Formula; Space group; Case; Theory; Result
monoclinic ordered In₀.₄Al₀.₆P₀.₈Sb₀.₂; Cm, #8; -; DFT-PBEsol; formation enthalpy -0.33 eV per atom
alpha-carbon tetrafluoride; -; at p = 1 GPa; r2SCAN+D3(BJ); calculated minimum vertical band gap 10.72 eV